First-principles data

| Formula | System | Functional | Remark | Result |
|---|---|---|---|---|
| clean Pt(111) surface | one impact of a neutral 6.8 eV Xe atom, 30° off normal, 0 K slab, initial line of flight 1.73 and 1.21 Å from two outermost-layer Pt atoms | r2SCAN molecular dynamics | one trajectory, not a mean | kinetic energy of the remaining atoms at the end of the simulation (407 fs) 1.92 eV; final ΔE_pot (t = 407 fs) 1.32 eV; energy extracted by the damping forces emulating the rest of the solid over the whole 407 fs run 1.09 eV |
| NO_ads → N_ads + O_ads on the (111) surface of iridium | - | optB88-vdW//rev-vdW-DF2 | not checked against measurements | reaction energy at infinite separation of the adsorbed species -1.04 eV |
| reduced-density amorphous InGaZnO4 (ρ = 5.24 g cm⁻³) | O atom (bonded to 2 Ga and 1 Zn; 3.67 Å from the defect) at interstitial H (charge +1; as a hydroxyl; nearest metals In at 2.6 Å, Zn at 2.6 Å, Ga at 2.7 Å, In at 2.8 Å and Zn at 2.8 Å) | LAK on r2SCAN geometries | such values missed their lab check; a learned potential made the glass | NQCC C_Q for ¹⁷O -2.44 MHz |
| amorphous GaZnO_x (Ga/Zn = 1/1) | Ga atom (bonded to 4 O at 1.83 to 1.85 Å), pristine structure from quench run 1 | r2SCAN | such values missed their lab check; a learned potential made the glass | quadrupole interaction constant C_Q of the ⁷¹Ga nucleus -16.4 MHz; EFG tensor asymmetry 0.72 |
| polar o-phase (Pca21) ZrO2 (001) film with 6 layers of metal ions and vacuum on both sides | polar axis [001], (1×2) surface cell of 53 Å² with 3 × (OH⁻ adsorbed on the P+ surface, H⁺ on the P− surface) | one-shot HSE06 on r2SCAN+rVV10 orbitals and geometries | not checked against measurements; sensitive to the arrangement of H; the k-mesh can miss a band edge | ionization energy at the positive polar face 7.75 eV; ionization potential of the negatively polarized surface 7.24 eV; electron affinity (EA) on the face with positive polarisation charge 2.41 eV; Eea (negatively polarised face) 1.89 eV; calculated band gap (counting any surface states) 5.35 eV |
| c-BP | P-site As (As_P), neutral defects at 1e20 cm⁻³ | r2SCAN + T-matrix and Boltzmann transport | this method missed its lab check | mode-averaged phonon-defect scattering rate at 1.5 THz with only the interatomic force constants (IFCs) perturbed 0.00038 ns⁻¹; mode-averaged phonon-defect scattering rate at 2 THz with only the interatomic force constants (IFCs) perturbed 0.0012 ns⁻¹; mode-averaged phonon-defect scattering rate at 3 THz with only the interatomic force constants (IFCs) perturbed 0.0073 ns⁻¹; mode-averaged phonon-defect scattering rate at 4 THz with only the interatomic force constants (IFCs) perturbed 0.031 ns⁻¹; mode-averaged phonon-defect scattering rate at 6 THz with only the interatomic force constants (IFCs) perturbed 0.41 ns⁻¹; mode-averaged phonon-defect scattering rate at 8 THz with only the interatomic force constants (IFCs) perturbed 3.0 ns⁻¹ |
| the gas-phase dissociative ionization e⁻ + MoF2(NH2) → MoF(NH2) + F⁺ + 2 e⁻ | - | r2SCAN-D4//ωB97X-D3(BJ) | not checked against measurements | 0 K thermochemical threshold energy 23.06 eV |
| amorphous Al2O3 with 7.2 OH/nm² | MoF6 adsorbed on a full inhibitor layer of acetic acid (bound by AcOH + OH* → C2H3O2* + H2O; 5.4 per nm²), 1.11 nm² periodic slab model | HSE06-D3(BJ)//r2SCAN+rVV10 | not checked against measurements; one patch of a glass that a learned potential made; the reference layer relaxed to a lower form; the slab has a lower form | energy of molecular adsorption, with negative values meaning bound -0.38 eV |
| rupture of the silicon–oxygen bond of the low-k organosilicate model compound Si(CH3)3-OSiH3 by the combined action of H3PO4 and H3O⁺ in an aqueous medium | extra explicit H2O: 3, etchant: 1 mol/L, preassociated, pathway: direct, no adduct | ωB97M-V/SMD//B3LYP-D4 | this method missed its lab check | activation free energy at 25 °C (largest rise from the reactants or any earlier minimum) 84.3 kJ/mol; common logarithm of the transition-state theory (TST) rate per bond per second with 1 molar pre-associated etchant at 25 °C -2.0 |
| lone indium adatom on suspended monolayer 1H-MoSe2 with one Mo vacancy and its entire first Se coordination shell of six atoms also vacant | - | RPBE on r2SCAN+rVV10 geometries | the same calculation in r2SCAN+rVV10 missed its lab check; the empty opening is metastable | maximum binding energy over all sites, relative to the free atom (positive = bound) 4.80 eV; energy at the most stable site relative to an adatom on the pristine sheet -4.32 eV |
| m-HfO2 (100) slab in vacuum (P21/c, 6 cation layers) | in-plane lattice constants optimized, areas taken before relaxation, unpassivated | PBEsol on r2SCAN+rVV10 geometries | not checked against measurements | surface energy γ (mean of both faces) 1.81 J/m^2; energy with respect to the bulk monoclinic (P21/c) phase 513.2 meV per cation; vacuum-level difference ΔE_vac between the two sides (absolute value) 0.00 eV |
| amorphous 3:1:1 indium-gallium-zinc oxide | Zn atom (bonded to 4 O; to 5 O without the defect; 2.21 Å from the defect) at an O vacancy (charge +2; the missing O was bonded to 1 In and 3 Zn; nearest metals Zn at 2.2 Å, Zn at 2.6 Å, In at 2.7 Å, Zn at 2.7 Å and Zn at 3.3 Å) | r2SCAN | such values missed their lab check; a learned potential made the glass | nuclear quadrupole coupling constant C_Q of ⁶⁷Zn 31.6 MHz; EFG tensor asymmetry 0.72 |
| amorphous 1:1:4 indium-gallium-zinc oxide | O atom (bonded to 2 In, 1 Ga and 1 Zn; 2.91 Å from the defect) at interstitial H (charge -1; as H on metal; nearest metals In at 1.8 Å, Ga at 2.4 Å, Zn at 2.6 Å, Zn at 2.7 Å and Ga at 3.3 Å) | r2SCAN | not checked against measurements; a learned potential made the glass; usually not the lowest form at this charge; without the cell's charged background, about 0.2 eV higher per unit of positive charge; with the core hole its sign may differ | initial-state O 1s core-level binding energy shift relative to the O average in the defect-free film 0.43 eV; initial-state contribution to the O 1s binding energy shift, referenced to the same atom with no defect present -0.06 eV |
| an adlayer of CHC on N-terminated ε-TaN(10-11) | 1.12 nm² cell | rev-vdW-DF2 | - | electron work function at a surface coverage of 7.1 nm⁻² 4.12 eV; average net Bader charge on each adsorbate at 7.1 nm^-2 -0.60 e |
| dissociation of adsorbed CHC into C2* and H* on Si-terminated Mo3Si(110) | - | optB88-vdW//rev-vdW-DF2 | the same calculation in rev-vdW-DF2 missed its lab check | intrinsic activation energy of the surface step, from the adsorbed reactant 0.98 eV |
| reaction IrH(PF3)4(g) + Al(C2H5)3(g) → IrAl(s) + 4 PF3(g) + 3 C2H4(g) + 2 H2(g) | - | optB88-vdW//rev-vdW-DF2 | this method missed its lab check, putting depositions too far uphill | ZPE-uncorrected reaction energy (electronic energies only) 2.83 eV; ΔG at 200 °C with each gas at 1 bar -2.56 eV; ΔG at 300 °C with each gas at 1 bar -3.53 eV; ΔG at 400 °C with each gas at 1 bar -4.49 eV |